Simulation summary

With PBE, we obtain for ordered In0.8Al0.2As (I-4, no. 82) a cell volume per atom of 28.3 A^3/atom. Calculations on Y3BiCl12 (Im-3m, no. 229) with r2SCAN yield a cell volume per atom of 37.2 A^3/atom. Calculations on a Sb_{S} center (site 5 of 6) in ordered W0.5Mo0.5S1.5Se0.5 (Cm, no. 8) (with 8.33% antimony) with PBE+D3(BJ) yield a lattice parameter a of 25.57 angstrom, a unit cell dimension b of 3.191 angstrom, a unit-cell edge length c of 5.534 angstrom, an average distance from the impurity site to the 3 nearest atoms of 2.760 angstrom and a ΔV_atom/V_atom of 2.453 %. With optB88-vdW, we obtain for Sr2LaRuO6 (R-3) a highest spin magnetic moment among all atomic sites of 1.896 Bohr magnetons. Calculations on PtCoCu2Al4 (Pmm2, no. 25) with PBE yield a DOS within ~0.4 eV of EF of 0.336 states/eV per atom. With Stillinger-Weber (force field), we obtain for ordered Hg0.4Zn0.6S0.8Se0.2 (R3m, no. 160) a GH of 29.62 GPa, a Hill-averaged Young's modulus of 79.17 GPa, an elastic stiffness coefficient c11 of 120.7 GPa, an elastic stiffness coefficient c12 of 60.73 GPa, an elastic stiffness coefficient c13 of 58.00 GPa and an elastic stiffness coefficient c33 of 131.6 GPa. With PBEsol, we obtain for a (11-20)-oriented GaAlNAs surface (R3m, no. 160) (7.0 Å thick layer) a surface energy γ of 0.23 J/m2. Calculations on a Ge_{As} center in ordered GaP0.8As0.2 (I-4, no. 82) (1 out of 4) with PBE yield a lattice parameter a of 8.785 angstrom, a unit-cell edge length c of 5.551 angstrom, an average distance from the impurity site to the 4 nearest atoms of 2.437 angstrom and a ΔV_atom/V_atom of 0.128 %. With optB86b-vdW, we obtain for a (110) film of YAuPb (about 10 Å thick) a DOS within ~0.2 eV of EF of 0.511 states/eV per atom. Calculations on ordered Ga0.5Al0.5Sb0.25As0.75 (Fmm2, no. 42) with PET-MAD-S 1.6 (machine-learned potential) yield a formation energy per atom of -0.44 eV atom⁻¹. With PBE, we obtain for ordered Mg0.5Zn0.5Se (P6_3mc, no. 186) a bulk modulus B0 of 50 GPa. With PET-MAD-S 1.6 (machine-learned potential), we obtain for WCrO6 (Pmm2) (remark: doubtful: it relaxed to a cell whose proportions differ from the given one's by over 8%) a cell volume per atom of 14.0 A^3/atom. With PBE, we obtain for a (1 0 1)-oriented CoNiSi4 surface (P4/mmm, no. 123) (6.2 Å thick layer) a work function Φ of 4.98 eV. Calculations on a B_{Si} center (site 2 of 2) in ordered Ge1.5Si1.5N4 (C2, no. 5) (1 out of 6) with MACE-MPA-0 (machine-learned potential) yield a substitution energy of 2.16 eV. With rev-vdW-DF2, we obtain for a (1 0 0)-oriented ordered Hf0.5Zr0.5O2 surface (Cmmm, no. 65) (10.4 Å thick layer) a CBM depth below vacuum of 4.76 eV. With HSE06@PBE, we obtain for a (0 0 1)-oriented ordered Sn0.5Ge0.5O2 surface (P2_1/c, no. 14) (9.9 Å thick layer) a computed band gap of 2.02 eV. Calculations on a Sn_{As} center in SrPd2As2 (I4/mmm, no. 139) (1 out of 10) with rSCAN yield a DOS within ~0.4 eV of EF of 0.423 states/eV per atom. Calculations on a Ta_{Lu} center in cubic lutetium dihydride (1 out of 8) with r²SCAN+SOC yield a substitution energy of 2.09 eV. With LDA, we obtain for a (1 0 0)-oriented ordered Zr0.5Ti0.5Si surface (Pmn2_1, no. 31) (5.6 Å thick layer) a work function Φ of 4.14 eV. With HSE03, we obtain for the (11-20) surface of Ga2AlP2Sb (P3m1) (4.1 Å film) a CBM depth below vacuum of 3.48 eV. Calculations on the (010) surface of Y2ScGaN4 (Cm) (8.1 Å film) with PBEsol yield a mean nearest-neighbour distance of 2.065 angstrom, a slab thickness d between the centres of the outermost atoms of 6.596 angstrom and a minimum interatomic distance of 1.856 angstrom. Calculations on Nb3Se2S4 (P1, no. 1) with PBE+D3(BJ) yield a mixing enthalpy with respect to R3m NbSe2 and R3m NbS2 of -1.602 meV atom⁻¹. With TPSS, we obtain for a neutral V_{Cl} center in vacancy-ordered double perovskite rubidium hexachlorotellurate (periodic cell with 36 atoms) a total magnetic moment per cell of 1 Bohr magnetons and a highest spin magnetic moment among all atomic sites of 0.354 Bohr magnetons. With rSCAN, we obtain for PbSi5Ge4C2 (Cm) (remark: doubtful: it includes the strain energy of another functional's geometry) a mixing enthalpy with respect to Cm PbSi5Ge6 and Cm PbSi5C6 of 248.2 meV atom⁻¹.